First-principles data

HSE06 on r²SCAN geometries predicts that SnO2 (P42/mnm) with W on 4.17% of the Sn sites (1.1×10²¹ cm⁻³) (periodic array of neutral dopants, at the undoped r2SCAN lattice, no spin-orbit coupling) (remark: not checked against measurements; dopant states pin the Fermi level, so the carrier count is an estimate) has a calculated mean in-gap impurity-band position ⟨E_IB⟩ − E_VBM (majority spin) of 2.16 eV, a calculated in-gap impurity band minimum above the VBM (majority spin) of 2.15 eV, a calculated upper edge of the majority-spin impurity band in the gap, measured from the valence band maximum of 2.17 eV, an in-gap impurity band filling (majority spin) of 100 %, a W character of the majority-spin in-gap impurity band of 72 % and a total projected weight on W's neighbors of the in-gap impurity states in the majority spin channel of 8 %.
LAK on r²SCAN geometries gives SnO2 (P42/mnm) heavily doped with W to 1.7×10²¹ cm⁻³ (6.25% substitution of Sn) (without spin-orbit coupling, periodic arrangement of neutral dopant atoms, undoped bulk r2SCAN cell dimensions) (remark: not checked against measurements; dopant states pin the Fermi level, so the carrier count is an estimate) a calculated mean in-gap impurity-band position ⟨E_IB⟩ − E_VBM (majority spin) of 1.97 eV, a calculated in-gap impurity band minimum above the VBM (majority spin) of 1.86 eV, a calculated upper edge of the majority-spin impurity band in the gap, measured from the valence band maximum of 2.03 eV, an in-gap impurity band filling (majority spin) of 100 %, a W character of the majority-spin in-gap impurity band of 73 % and a total projected weight on W's neighbors of the in-gap impurity states in the majority spin channel of 8 %.
LAK on r²SCAN geometries gives 3C-SiC:B (F-43m, [B] = 1.5×10²¹ cm⁻³, 3.12% of C sites) (without spin-orbit coupling, periodic arrangement of neutral dopant atoms, undoped bulk r2SCAN cell dimensions) (remark: not checked against measurements; its carriers are neither clearly free nor bound; the valence band edge is ill-defined) a calculated mean in-gap impurity-band position ⟨E_IB⟩ − E_VBM (majority spin) of 0.11 eV, a calculated in-gap impurity band minimum above the VBM (majority spin) of -0.08 eV, a calculated upper edge of the majority-spin impurity band in the gap, measured from the valence band maximum of 0.25 eV, an in-gap impurity band filling (majority spin) of 85 %, a B character of the majority-spin in-gap impurity band of 15 % and a total projected weight on B's neighbors of the in-gap impurity states in the majority spin channel of 15 %.
TASK on r²SCAN geometries gives 3C-SiC (space group F-43m) with 0.926% of the C atoms replaced by B (4.5×10²⁰ cm⁻³) (without spin-orbit coupling, periodic arrangement of neutral dopant atoms, undoped bulk r2SCAN cell dimensions) (remark: not checked against measurements; its carriers are neither clearly free nor bound; the valence band edge is ill-defined) a calculated mean in-gap impurity-band position ⟨E_IB⟩ − E_VBM (majority spin) of 0.07 eV, a calculated in-gap impurity band minimum above the VBM (majority spin) of 0.03 eV, a calculated upper edge of the majority-spin impurity band in the gap, measured from the valence band maximum of 0.13 eV, an in-gap impurity band filling (majority spin) of 96 %, a B character of the majority-spin in-gap impurity band of 11 % and a total projected weight on B's neighbors of the in-gap impurity states in the majority spin channel of 11 %.
TASK on r²SCAN geometries predicts that bulk GaAs (F-43m) in which C substitutes for 6.25% of the Ga (N_C = 1.4×10²¹ cm⁻³) (without spin-orbit coupling, periodic arrangement of neutral dopant atoms, undoped bulk r2SCAN cell dimensions) (remark: not checked against measurements; its carriers are neither clearly free nor bound) has a calculated mean in-gap impurity-band position ⟨E_IB⟩ − E_VBM (majority spin) of 1.28 eV, a calculated in-gap impurity band minimum above the VBM (majority spin) of 0.56 eV, a calculated upper edge of the majority-spin impurity band in the gap, measured from the valence band maximum of 1.46 eV, an in-gap impurity band filling (majority spin) of 64 %, a C character of the majority-spin in-gap impurity band of 19 % and a total projected weight on C's neighbors of the in-gap impurity states in the majority spin channel of 35 %.
DFT (r2SCAN) predicts that SnO2 (P42/mnm) heavily doped with Mo to 1.1×10²¹ cm⁻³ (4.17% substitution of Sn) (without spin-orbit coupling, periodic arrangement of neutral dopant atoms, undoped bulk r2SCAN cell dimensions) (remark: not checked against measurements; dopant states pin the Fermi level, so the carrier count is an estimate) has a calculated mean in-gap impurity-band position ⟨E_IB⟩ − E_VBM (majority spin) of 1.27 eV, a calculated in-gap impurity band minimum above the VBM (majority spin) of 1.26 eV, a calculated upper edge of the majority-spin impurity band in the gap, measured from the valence band maximum of 1.27 eV, an in-gap impurity band filling (majority spin) of 100 %, a Mo character of the majority-spin in-gap impurity band of 76 % and a total projected weight on Mo's neighbors of the in-gap impurity states in the majority spin channel of 8 %.
LAK on r²SCAN+rVV10 geometries predicts that Re-substituted 2H-WSe2 (P63/mmc, 4.17% of W replaced, N_Re = 6.7×10²⁰ cm⁻³) (bulk layered crystal, periodic array of neutral dopants, at the undoped r2SCAN+rVV10 lattice, site symmetry mm2, no spin-orbit coupling) (remark: not checked against measurements; another form is close in energy, and other methods may prefer it) has a calculated mean in-gap impurity-band position ⟨E_IB⟩ − E_VBM (majority spin) of 0.75 eV, a calculated in-gap impurity band minimum above the VBM (majority spin) of 0.55 eV, a calculated upper edge of the majority-spin impurity band in the gap, measured from the valence band maximum of 0.84 eV, an in-gap impurity band filling (majority spin) of 100 %, a Re character of the majority-spin in-gap impurity band of 31 % and a total projected weight on Re's neighbors of the in-gap impurity states in the majority spin channel of 14 %.
LAK on r²SCAN geometries gives SnO2:W (P42/mnm, 3.12% of Sn sites, [W] = 8.6×10²⁰ cm⁻³) (without spin-orbit coupling, periodic arrangement of neutral dopant atoms, undoped bulk r2SCAN cell dimensions) (remark: not checked against measurements) a calculated mean in-gap impurity-band position ⟨E_IB⟩ − E_VBM (majority spin) of 1.51 eV, a calculated in-gap impurity band minimum above the VBM (majority spin) of 1.50 eV, a calculated upper edge of the majority-spin impurity band in the gap, measured from the valence band maximum of 1.52 eV, an in-gap impurity band filling (majority spin) of 100 %, a W character of the majority-spin in-gap impurity band of 70 % and a total projected weight on W's neighbors of the in-gap impurity states in the majority spin channel of 9 %.
LAK on r²SCAN geometries predicts that 4H-SiC:Ga (P63mc, [Ga] = 1.0×10²¹ cm⁻³, 2.08% of C sites) (neutral dopant in a periodic supercell, hexagonal site with 4 Si neighbors, undoped r2SCAN lattice parameters, 3m site symmetry, without SOC) (remark: not checked against measurements; another form is close in energy, and other methods may prefer it; the valence band edge is ill-defined) has a calculated mean in-gap impurity-band position ⟨E_IB⟩ − E_VBM (majority spin) of 0.71 eV, a calculated in-gap impurity band minimum above the VBM (majority spin) of 0.62 eV, a calculated upper edge of the majority-spin impurity band in the gap, measured from the valence band maximum of 0.81 eV, an in-gap impurity band filling (majority spin) of 100 %, a Ga character of the majority-spin in-gap impurity band of 30 % and a total projected weight on Ga's neighbors of the in-gap impurity states in the majority spin channel of 24 %.
HSE06 on r²SCAN geometries predicts that ZnO:Mo (P63mc, [Mo] = 2.6×10²¹ cm⁻³, 6.25% of Zn sites) (without spin-orbit coupling, periodic arrangement of neutral dopant atoms, undoped bulk r2SCAN cell dimensions) (remark: not checked against measurements; its carriers are neither clearly free nor bound) has a calculated mean in-gap impurity-band position ⟨E_IB⟩ − E_VBM (majority spin) of 1.55 eV, a calculated in-gap impurity band minimum above the VBM (majority spin) of 1.47 eV, a calculated upper edge of the majority-spin impurity band in the gap, measured from the valence band maximum of 1.64 eV, an in-gap impurity band filling (majority spin) of 100 %, a Mo character of the majority-spin in-gap impurity band of 74 % and a total projected weight on Mo's neighbors of the in-gap impurity states in the majority spin channel of 17 %.
TASK on r²SCAN geometries gives Nb-substituted β-Ga2O3 (C2/m, Nb on Ga sites, Nb/(Nb+Ga) = 8.33 at.%, 3.2×10²¹ cm⁻³) (ordered array of neutral impurities, 6 nearest-neighbor O, pure host's r2SCAN lattice, local symmetry C_s, spin-orbit coupling neglected) (remark: not checked against measurements; dopant states pin the Fermi level, so the carrier count is an estimate) a calculated mean in-gap impurity-band position ⟨E_IB⟩ − E_VBM (majority spin) of 3.97 eV, a calculated in-gap impurity band minimum above the VBM (majority spin) of 3.82 eV, a calculated upper edge of the majority-spin impurity band in the gap, measured from the valence band maximum of 4.07 eV, an in-gap impurity band filling (majority spin) of 100 %, a Nb character of the majority-spin in-gap impurity band of 82 % and a total projected weight on Nb's neighbors of the in-gap impurity states in the majority spin channel of 9 %.
HSE06 on r²SCAN geometries gives Ta-substituted β-Ga2O3 (C2/m, Ta on Ga sites, Ta/(Ta+Ga) = 4.17 at.%, 1.6×10²¹ cm⁻³) (ordered array of neutral impurities, 6 nearest-neighbor O, pure host's r2SCAN lattice, spin-orbit coupling neglected) (remark: not checked against measurements) a calculated mean in-gap impurity-band position ⟨E_IB⟩ − E_VBM (majority spin) of 3.65 eV, a calculated in-gap impurity band minimum above the VBM (majority spin) of 3.57 eV, a calculated upper edge of the majority-spin impurity band in the gap, measured from the valence band maximum of 3.70 eV, an in-gap impurity band filling (majority spin) of 100 %, a Ta character of the majority-spin in-gap impurity band of 78 % and a total projected weight on Ta's neighbors of the in-gap impurity states in the majority spin channel of 10 %.
DFT (r2SCAN) gives the 4H polytype of SiC (P6₃mc) in which gallium occupies 1.56% of the carbon sites (7.6×10²⁰ dopants per cm³) (neutral dopant in a periodic supercell, hexagonal site with 4 Si neighbors, undoped r2SCAN lattice parameters, 3m site symmetry, without SOC) (remark: not checked against measurements; another form is close in energy, and other methods may prefer it) a calculated mean in-gap impurity-band position ⟨E_IB⟩ − E_VBM (majority spin) of 0.81 eV, a calculated in-gap impurity band minimum above the VBM (majority spin) of 0.55 eV, a calculated upper edge of the majority-spin impurity band in the gap, measured from the valence band maximum of 1.06 eV, an in-gap impurity band filling (majority spin) of 100 %, a Ga character of the majority-spin in-gap impurity band of 29 % and a total projected weight on Ga's neighbors of the in-gap impurity states in the majority spin channel of 24 %.